WC predicts that orthorhombic SiSn in No. 44 has a calculated bandgap of 0.00 eV.
r²SCAN gives triclinic TaWNb8 in No. 2 a longitudinal sound speed in the polycrystalline material of 4.795 km/s, a polycrystalline transverse sound velocity of 1.899 km/s and a θD from elastic constants of 245.5 K.